Computed values

Crystal; System; Method; Remark; Activation energy from the adsorbed state [eV]; Relative energy of the transition state (zero = separated reactants) [eV]; ΔE‡_rev (adsorbed products) [eV]; Overall barrier height, largest energy difference between any state and a later, higher one, counting desorption [eV]
hydroxylated α-cristobalite SiO2(101) with 4.9 single silanols per nm²; "reaction O-TaCl4* + AlMe3 → O-TaMeCl3* + AlMe2Cl (ligand swap with a co-reactant; following O-H* + TaCl5 → O-TaCl4* + HCl; the grafted Ta is bonded to one O and one OH of the surface), surface cell area 1.63 nm²"; HSE06-D3(BJ)//r2SCAN+rVV10; not checked against measurements; 0.21; -0.87; 0.77; 1.36